When Li3Y5S8 (#166) is calculated with r2SCAN+rVV10, the modulus of rigidity is 45 GPa and the modulus of elasticity is 110 GPa.
When the (112) facet of TaB (#141) is calculated with r2SCAN meta-GGA, the surface formation energy is 3.22 J/m².
When Mg12Cu4Zn8Sn12N (#156) (ISPIN = 1) is calculated with r2SCAN meta-GGA, the calculated bandgap energy is 0.00 eV.
When a neutral oxygen vacancy in low-temperature Li3AsO4 is calculated with r2SCAN meta-GGA, the net moment change per monovacancy (ΔM_vac) is 0.00 Bohr magnetons.
When the (321) facet of B2 YIn (#221) is calculated with r2SCAN meta-GGA, the surface formation energy is 1.00 J/m².
We ran r2SCAN meta-GGA on sulfur at an interstitial site in Zr3RuO (#63) (remark: with one O atom pushed out of its site, with the framework broken) and found that its binding energy of an extra sulfur atom to the host lattice is 1.34 eV.
We ran r2SCAN+rVV10 on the (20-21) facet of CdAl5 (#191) and found that its surface formation energy is 0.59 J/m².
We ran r2SCAN meta-GGA on a neutral oxygen vacancy in alpha-Na2IrO3 (oxygen-rich environment) and found that its formation enthalpy is 3.55 eV.
When AgZn18W17N36 (P-6m2) is calculated with r2SCAN meta-GGA, the calculated bandgap energy is 0.00 eV.
We ran r2SCAN+rVV10 on Y2CuTe (#63) and found that its magnetic moment is 0.00 μB per atom.
When hexagonal Sc3In (P63/mmc) is calculated with r2SCAN meta-GGA, the ρ is 4.48 g/cm³, the energy relative to competing phases is -24 meV/atom, the energy of cohesion is 4.00 eV atom⁻¹ and the D(EF) is 0.77 per eV per atom. In the lab, it shows a density of 4.38 g/cm³ (hexagonal).
When Cu2HgSnTe2S2 (#5) is calculated with HSE06+D3, the calculated bandgap energy is 0.74 eV.